{"formula": "LuAgSeTe", "sg": "R3m", "xc": "PBE+D3(BJ)", "directional harmonic mean hole mass ⟨1/mh*⟩⁻¹ [m0]": 0.230}